Computed values

Calculations on Ta$_{3}$V$_{7}$Si$_{6}$ (10$\bar{1}$1) (P$\bar{6}$2m, No. 189) with r²SCAN yield a surface formation energy of 2.6 J/m².

Calculations on Ne$_{63}$Ag (Fm$\bar{3}$m, No. 225) with rev-vdW-DF2 (remark: the magnetic order is undecided) yield a magnetization M of 0.0 Bohr magnetons per atom.

Calculations on Cs$_{12}$Pb$_{11}$CuBr$_{24}$Cl$_{12}$ (P$\bar{1}$, No. 2) with HSEsol yield a calculated energy gap of 2.0 eV.

Calculations on Ba$_{4}$Zr$_{3}$O$_{10}$ (I4/mmm, No. 139) with G0W0@r²SCAN (with r²SCAN's spin-orbit coupling added) yield a smallest vertical gap minus band gap by single-shot GW including spin-orbit effects of 0.21 eV.